Computed values

Crystal, Symmetry, Theory, Quadrupole coupling size (Bi) [MHz], Highest NQR line (Bi) [MHz]
Sc3Hf3FeBi2, P-62m, r2SCAN, 10.7, 1.78